Crystal	Symmetry	Case	Method	Remark	Result
MgZn2Te3	P3m1	La substituting for Mg, 1 in 4	GGA-PBEsol	doubtful	total spin magnetic moment of the cell 0.333 Bohr magnetons; largest single-site spin moment (m_max) 0.066 Bohr magnetons
α-PbF2	Pnma	(010) surface, 9.6 Å film	r2SCAN meta-GGA	-	VBM depth below vacuum 6.3 eV
trigonal Ga₄N₂PAs	P3m1	-	rSCAN	-	electronic DOS in a window of about ±0.4 eV centered on the Fermi energy 0.072 states/eV per atom
GeSi2N4	Pm	Sb substituting for Ge (site 1 of 2), 1 in 4	mBJ	-	total spin magnetic moment of the cell 1 Bohr magnetons; largest single-site spin moment (m_max) 0.207 Bohr magnetons
trigonal AsSbCl₃I₃	P3	two-dimensional crystal, N = 2 layers	DFT-LDA	doubtful	VBM depth below vacuum 6.9 eV
TiSnS4	Imma	-	PET-OMAD-S (machine-learned potential)	-	cell volume per atom 21 Å^3/atom
cubic CoFe (110) surface	Pm3̄m	5.9 Å slab	GGA-PBEsol	-	surface energy 2.6 J/m2
rhombohedral Hf₃Sn₃N₈	R3̄m	-	GGA-PBEsol	-	cell volume per atom 13 Å^3/atom